{"compound": "V2MgO4", "space_group": "I41/a, no. 88", "method": "r²SCAN+U", "shear modulus of elasticity [GPa]": 71, "tensile modulus [GPa]": 187}
{"compound": "Ru2Mg2Ca3Si2", "space_group": "I4/mmm, no. 139", "method": "r²SCAN+rVV10", "shear modulus of elasticity [GPa]": 34, "tensile modulus [GPa]": 83}
{"compound": "MgPdBr6", "space_group": "P-31c", "method": "r²SCAN", "shear modulus of elasticity [GPa]": 8, "tensile modulus [GPa]": 21}
{"compound": "Ba3ZnO4", "space_group": "Cmm2", "method": "r²SCAN", "shear modulus of elasticity [GPa]": 29, "tensile modulus [GPa]": 77}
{"compound": "Hf6ScN9", "space_group": "C2/m, no. 12", "method": "r²SCAN", "shear modulus of elasticity [GPa]": 130, "tensile modulus [GPa]": 331}
{"compound": "Ba6IrO8", "space_group": "Fm-3m", "method": "r²SCAN", "shear modulus of elasticity [GPa]": 35, "tensile modulus [GPa]": 92}
{"compound": "Ga4Co14Fe12Rb", "space_group": "P4/mmm, no. 123", "method": "r²SCAN", "shear modulus of elasticity [GPa]": 42, "tensile modulus [GPa]": 110}
{"compound": "MoO3 (molybdenum trioxide)", "space_group": "P213, no. 198", "method": "r²SCAN+U", "shear modulus of elasticity [GPa]": 26, "tensile modulus [GPa]": 69}